Simulation summary

We ran DFT-PBEsol on PbLaAgSeTe2 in Cmcm and found that its electron effective mass is 0.23 m_e.

When MgZn6Se5Te2 in R3m is calculated with DFT-r2SCAN, the electron effective mass is 0.13 m_e.

When VSbO5 in C2/c is calculated with HISS, the electron effective mass is 1.28 m_e.

When gallium vanadate in I4_1/a is calculated with DFT-PBEsol, the electron effective mass is 1.72 m_e.